First-principles data

DFT (PBEsol) gives silver chromium disulfide (No. 160) (-1.5% biaxial strain in the (0001) plane) (remark: doubtful) a harmonic mean of the directional hole effective masses of 0.765 m_e.